| Compound | Space group | Case | Functional | Defect formation energy at mid-gap [eV] |
|---|---|---|---|---|
| GaSe | #12 | O dopant on a Se site, Wyckoff position 4i (0.34, 0, 0.32), at the chemical potential limit that most favours the defect | r2SCAN+rVV10 with HSE06 band edges | 0.93 |
| Li4SrP2 | #166 | Sm dopant on a Sr site, defect formation energy minimized over growth conditions | r2SCAN with HSE06 band edges | -0.13 |